According to r2SCAN meta-GGA, monoclinic ordered TlCu3Se1.5S0.5 (Cm, #8) (remark: doubtful: the cell and its end members may not have kept one structure) has a ΔE_mix vs. C2/m TlCu3Se2 and C2/m TlCu3S2 of 5.466 meV/atom.